According to AM05, CsCl-type LiAg (Pm-3m) has an electronic DOS in a window of about ±0.2 eV centered on the Fermi energy of 0.292 states/eV per atom and a C12 of 48.88 GPa.